DFT results

rev-vdW-DF2 predicts that CF$_2$O_ads on molybdenum (110) (remark: this method missed its lab check on binding energies; some starts fell apart, so it may be short-lived) has a harmonic Gibbs free energy of adsorption at 10 Pa and 200 °C of -0.21 eV, a harmonic Gibbs free energy of adsorption at 10 Pa and 300 °C of 0.05 eV and a harmonic Gibbs free energy of adsorption at 10 Pa and 400 °C of 0.30 eV.